DFT results

PBEsol ΔSCF on r2SCAN+rVV10 geometries run on clean (-111)-oriented monoclinic HfO2 surface, surface Hf atom (bonded to 6 O, and to O and C of the adsorbate; 0.9 Å below the adsorbate-free surface's top heavy atom) beside intact adsorbed CO2, adsorbate coverage of 0.76 per nm² (remark: its lab check passed, but had no case like this; less sure for a transition metal in a compound) finished: core-level Hf 4f7/2 binding-energy shift (relative to the substrate's own line) = 0.29 eV